| Formula | Space group | Theory | Rigidity modulus [GPa] | Modulus of elasticity in tension [GPa] |
|---|---|---|---|---|
| LiGa3SnP4 | P3m1 | r2SCAN+rVV10 | 27 | 70 |